Simulation summary

Ba3Mg6Pt3Ag2Au (No. 42), -1.5% biaxial strain in the (010) plane | HSE | theoretical energy band gap 0.00 eV
Sc4RhCo2Hg (R-3m), +2.4% biaxial strain in the (0001) plane | GGA-PBEsol | theoretical energy band gap 0.00 eV